DFT results

formula  space group  method  remark  highest optical phonon frequency at Γ [cm^-1]
orthorhombic BaCd2N4SrZn2  Amm2  PET-MAD-S 1.6 (machine-learned potential)  without LO-TO splitting  706
tetragonal B2La2N2PdRh  P-4m2  DFT (PBEsol)  without LO-TO splitting  1004